| compound | case | method | remark | result |
|---|---|---|---|---|
| gas-phase reaction SnCl(NMe2)3 → Sn(NMe2)3 + Cl | - | CCSD(T)//PBE0-D3(BJ) | - | enthalpy of bond dissociation at 298 K 369.7 kJ mol⁻¹ |
| gas-phase reaction NbF5(PH3) → NbF5 + PH3 | - | ωB97M-V//PBE0-D3(BJ) | not checked against measurements | enthalpy of bond dissociation at 298 K 46.3 kJ mol⁻¹; Gibbs energy change on reaction at 298 K and 1 bar 4 kJ mol⁻¹; Gibbs energy change on reaction at 500 K and 1 bar -25 kJ mol⁻¹; Gibbs energy change on reaction at 700 K and 1 bar -54 kJ mol⁻¹ |
| gas-phase reaction GaBr3(thf) → GaBr3 + THF | thf: tetrahydrofuran | ωB97M(2)//PBE0-D3(BJ) | this method missed its lab check | enthalpy of bond dissociation at 298 K 112.6 kJ mol⁻¹ |
| gas-phase reaction CrO2(NEtMe)2 → CrO2(NEtMe) + NEtMe | - | CCSD(T)//PBE0-D3(BJ) | not checked against measurements | enthalpy of bond dissociation at 298 K 250.8 kJ mol⁻¹ |
| gas-phase reaction GaMe2(CH2SiMe3) → GaMe2 + CH2SiMe3 | - | CCSD(T)//PBE0-D3(BJ) | not checked against measurements | enthalpy of bond dissociation at 298 K 327.9 kJ mol⁻¹ |
| the gas-phase reaction W(CO)5(PMe3) → W(CO)4(PMe3) + CO | - | r2SCAN-D4//PBE0-D3(BJ) | this method missed its lab check | enthalpy of bond dissociation at 298 K 207.4 kJ mol⁻¹ |
| gas-phase reaction WOCl4(C2H4) → WOCl4 + C2H4 | - | r2SCAN-D4//PBE0-D3(BJ) | this method missed its lab check; a ligand is only loosely held | enthalpy of bond dissociation at 298 K 22.6 kJ mol⁻¹ |
| gas-phase reaction Ag(tfac) → Ag + tfac | tfac: trifluoroacetylacetonato | r2SCAN-D4//PBE0-D3(BJ) | not checked against measurements | enthalpy of bond dissociation at 298 K 247.8 kJ mol⁻¹ |